DFT results

Q: What does PET-MAD-S 1.6 (machine-learned potential) give for Al₄GaSb₅ (I4̄, no. 82)?
A: The bulk modulus is 50 GPa.

Task: estimate the r²SCAN result for Mo₃Hg (Pm3̄n, no. 223).
Answer: bulk modulus 235 GPa